Computed values

According to r2SCAN meta-GGA, the Sc-Ti-In compound Sc3TiIn4 (space group P4/mmm) (remark: metallic, and in good metals electrons carry most of the heat) has a bulk-to-shear modulus ratio of 1.54, a longitudinal elastic wave velocity (vl) of 4.81 km s⁻¹, a transverse wave speed cT of 2.84 km s⁻¹, an average sound speed v_avg of 3.14 km s⁻¹, a Debye temperature (ΘD) of 337 K and a glass limit of κ_lat of 0.76 W/mK.
At the HSE06 hybrid DFT level, RbMgMnCl6 (space group C2) shows a calculated smallest valence-to-conduction band separation at the same k-point of 1.90 eV.
According to r2SCAN+SOC, Y2O2Te (space group I4/mmm) has a VB spin splitting of 0.00 meV, a spin-splitting coefficient αVB of 0.00 eV Å, a conduction-band spin splitting of 0.00 meV and a spin-splitting parameter α of the conduction band of 0.00 eV Å.
According to r2SCAN meta-GGA, the Ba-Au-Ga-Al compound BaAu3GaAl (space group Cmcm) has an absorptive part of the interband relative permittivity at 3 eV of 7.5 and an absorptive part of the interband relative permittivity at 5 eV of 4.6.
According to r2SCAN meta-GGA, 8-MnP4 has a me* at 3° from [10−1] of 1.3 mₑ, a conduction-band effective mass along b of 1.4 mₑ and an electron eff. mass (28° off the (100) normal) of 2.2 mₑ.
According to r2SCAN meta-GGA, the yttrium palladium silicide YPd4Si (space group Cmmm) (remark: metallic, and in good metals electrons carry most of the heat) has a bulk-to-shear modulus ratio of 3.53, a longitudinal elastic wave velocity (vl) of 4.91 km s⁻¹, a transverse wave speed cT of 2.23 km s⁻¹, an average sound speed v_avg of 2.51 km s⁻¹, a Debye temperature (ΘD) of 291 K and a glass limit of κ_lat of 0.79 W/mK.
According to r2SCAN+U, TlNiO3 (space group P21/c) has a depth of the opposite-spin VBM below the overall VBM of 0.58 eV and an E_CBM(opposite spin) − E_CBM of 0.49 eV.
According to r2SCAN meta-GGA, the 119Sn Mössbauer spectrum of In-Sn compound In3Sn (space group Fm-3m) has a Sn Mössbauer shift δ (w.r.t. CaSnO3 or SnO2) of 2.83 mm/s and a ΔEQ(Sn) of 0.00 mm/s.